Computed values

[PBE+D3(BJ)] CdI2-type magnesium dibromide, Se(Br), doped at 1 in 18, biaxially strained by -0.5% in the (0001) plane: net spin magnetisation per cell = 0.999 μ_B, maximum local spin moment = 0.452 μ_B
[HSE06+D3(BJ)] Ga3AlAs4 in P3m1, (11-20) surface, 4.0 Å film: ionization potential (IP) = 6.00 eV
[PBE+D3(BJ)] orthorhombic zinc germanium dinitride(1 0 0) surface in Pna2₁, #33, 8.3-Å-thick slab: CBM depth below vacuum = 4.44 eV
[r2SCAN] Ba₃LiN in P6₃/mmc, #194, In(Li), sublattice concentration 1/6: unit-cell parameter a = 8.165 Å, c lattice constant = 6.850 Å, mean dopant–neighbour distance over the 12 closest atoms = 4.101 Å, change in average atomic volume = -2.764 %